Calculations on SiI3CH3/MoSi2(10-11) (hexagonal phase, Si termination) with r2SCAN+rVV10//rev-vdW-DF2 (remark: the same calculation in rev-vdW-DF2 missed its lab check) yield an adsorption energy (negative if bound) of -0.72 eV and a formation energy (against CH4(g), SiH4(g), HI(g) and H2(g)) of -2.75 eV.
Calculations on imidazole adsorbed on α-cristobalite SiO2(101) with 2.4 OSiMe3 and 2.4 OH per nm² (adsorbed as the whole molecule, 0.61 per square nanometre) with r2SCAN+rVV10 (remark: not checked against measurements; one of several forms of this termination) yield an adsorption energy (negative if bound) of -0.87 eV.
With RPBE-D3//r2SCAN+rVV10, we obtain for CF4 on the hydroxylated (001) facet of anatase-phase TiO2 carrying 4.7 terminal OH groups per nm² (adsorbed as the whole molecule, 0.78 per square nanometre) (remark: not checked against measurements; the real surface's reconstruction is left out) an adsorption energy (negative if bound) of -0.17 eV.
Calculations on GeH4/β-Si3N4(0001) with 6.0 OH and 6.0 NH per nm² (adsorbed as the whole molecule, 0.67 per square nanometre) with RPBE-D3//r2SCAN+rVV10 (remark: not checked against measurements; the surface is metastable, as it has a lower form) yield an adsorption energy (negative if bound) of -0.26 eV.
With r2SCAN+rVV10//rev-vdW-DF2, we obtain for adsorbed MoCl4 on Mo(111) (remark: the same calculation in rev-vdW-DF2 missed its lab check; some starts fell apart, so it may be short-lived) an adsorption energy (negative if bound) of -5.83 eV and a formation energy (against Mo(s), HCl(g) and H2(g)) of -6.66 eV.
Calculations on acetic acid adsorbed on Si(111), with one Cl on each top Si atom (coverage 0.87 per nm², intact) with rev-vdW-DF2//r2SCAN+rVV10 (remark: not checked against measurements) yield an adsorption energy (negative if bound) of -0.22 eV.
With r2SCAN+rVV10, we obtain for XeF2 adsorbed on amorphous Al2O3 (F: 7.2 nm⁻²) (adsorbed as the whole molecule, 0.90 per square nanometre) (remark: not checked against measurements; one small patch, and a learned potential made the glass; the surface is metastable, as it has a lower form; at best metastable, as a reacted form is lower in r2SCAN+rVV10) an adsorption energy (negative if bound) of -1.41 eV.
Calculations on SiMe2(NMe2)2 adsorbed on bare TiN(100) (adsorbed as the whole molecule, 0.86 per square nanometre) with rev-vdW-DF2 (remark: the same calculation in r2SCAN+rVV10 missed its lab check) yield an adsorption energy (negative if bound) of -1.18 eV.